Calculated properties

vacancy-ordered double perovskite Rb₂PtCl₆, K incorporated on the Rb sublattice, site fraction 1/8; DFT-HSE06; calculated widest gap in the density of states around EF 3.256 eV; calculated energy of the lowest unoccupied state relative to the highest occupied state 3.256 eV
Li₃AgBi₄Zr₂O₈Se₄ [C222, No. 21]; MACE-MPA-0 (machine-learned potential); ΔHf -1.63 eV per atom
(112̄0) CdZn₄S₂Se₃ surface [R3m, No. 160], d_slab = 4.0 Å; DFT (LDA); valence band maximum below the vacuum level 6.03 eV
Co₃GaC [Pm3̄m, No. 221], Ge incorporated on the Ga sublattice, site fraction 1/7; PET-MAD-S 1.6 (machine-learned potential); energy of substitution 0.76 eV